Crystal; Case; Method; Remark; Percentage change from bulk in the separation of cation layers 7 and 8 (labelled from the positively polarised face) [%]
slab model of the orthorhombic Pca21 HfO2 (001) surface (free-standing, 8 cation layers); 2 × (2 F in place of one O) on each side of the 26 Å² cell, polar c-axis, sides named by the as-cut polarization direction; r2SCAN+rVV10; "not checked against measurements; the film left that phase as it relaxed, and what it became depends on the search"; 11.6